Hf3Au2Ga4 (space group C2/m) | r2SCAN meta-GGA | colour CIELAB (L*): 77 | colour CIELAB (a*): 1 | colour CIELAB (b*): 2 | colour CIELAB (C*): 2
La5RuIr2 (space group Cm) | r2SCAN meta-GGA | plasma frequency: 2.48 eV | rms Fermi velocity: 4.00 ×10⁵ m/s | resistivity times mean free path: 33.6 ×10⁻¹⁶ Ω m² | lowest plasma frequency: 2.09 eV | highest plasma frequency: 2.71 eV | resistivity times mean free path along best axis: 29.2 ×10⁻¹⁶ Ω m²
Ru5IrGa6 (space group Immm) | r2SCAN meta-GGA | colour CIELAB (L*): 65 | colour CIELAB (a*): -6 | colour CIELAB (b*): -12 | colour CIELAB (C*): 13
LaSbO3 (space group R3m) | r2SCAN meta-GGA | electron density of states mass: 1.6 m_e | effective density of conduction states at 300 K: 5.3e+19 per cm³ | distance to the next conduction band: 1.32 eV | hole mass: 4.9 m_e | hole density of states mass: 14 m_e | effective density of valence states at 300 K: 1.3e+21 per cm³
Ca2Ag4In5 (space group Immm) | r2SCAN meta-GGA | reflectance (450 nm): 66 % | reflectance (550 nm): 69 % | reflectance (633 nm): 67 % | reflectance (650 nm): 67 %
Zr6CoAs2 (space group P-62m) | r2SCAN meta-GGA | elastic constant (C11): 221 GPa | elastic constant (C12): 83.1 GPa | elastic constant (C13): 93.2 GPa | elastic constant (C33): 197 GPa | elastic constant (C44): 83.7 GPa
HgIn2Se3 (space group C2/m) | r²SCAN+rVV10 | band centre from the valence band top (filled shells, Se 4p): -2.37 eV
Rb2PaPuSe4 (space group P2/m) | r²SCAN+rVV10 | site moments (Pa): 1.24 μB | site moments (Pu): 5.12 μB
Rb2NaP (space group P63/mmc) | r²SCAN+rVV10 shifted to the HSE06 gap | refractive index at 589 nm (across c): 3.39 | refractive index at 589 nm (along c): 3.13
Sr2Pt2Ga (space group C2/c) | r2SCAN meta-GGA | absorption of a small sphere in water (400 to 700 nm): 22 μm²/μm³ | absorption of a small sphere in water (700 to 1350 nm): 4.8 μm²/μm³
Np3Si2 (space group P4/mbm), 237Np nuclear gamma resonance (NGR) spectrum | r2SCAN meta-GGA | mean isomer shift against NpAl2: 1 mm/s
K2P3 (space group Fmmm) | r²SCAN+rVV10 | bulk over shear modulus: 1.86 | longitudinal sound speed: 4.22 km/s | transverse sound speed: 2.36 km/s | mean sound speed: 2.63 km/s | Debye temperature: 258 K | minimum lattice thermal conductivity: 0.54 W/(m K)
Sr2Pd3Ge (space group R-3m) | r2SCAN meta-GGA | computed band gap: 0.0 eV
Sc3Pd2Ag4 (space group C2/c) | r2SCAN meta-GGA | plasma frequency: 2.65 eV | rms Fermi velocity: 3.06 ×10⁵ m/s | resistivity times mean free path: 24.1 ×10⁻¹⁶ Ω m² | lowest plasma frequency: 2.39 eV | highest plasma frequency: 2.80 eV | resistivity times mean free path along best axis: 20.6 ×10⁻¹⁶ Ω m²
NiBrCl (space group Pmn21) | r²SCAN+U+rVV10 shifted to the HSE06 gap | refractive index at long wavelengths: 2.01 | electronic permittivity: 4.03 | refractive index at 589 nm: 2.07 | birefringence at long wavelengths: 0.072 | birefringence at 589 nm: 0.081 | Abbe number: 22
ordered HfSb0.25As0.25P0.5 (space group P-6m2) | r2SCAN meta-GGA | plasma frequency: 2.59 eV | rms Fermi velocity: 4.94 ×10⁵ m/s | resistivity times mean free path: 39.6 ×10⁻¹⁶ Ω m² | lowest plasma frequency: 1.88 eV | highest plasma frequency: 2.88 eV | resistivity times mean free path along best axis: 32.7 ×10⁻¹⁶ Ω m²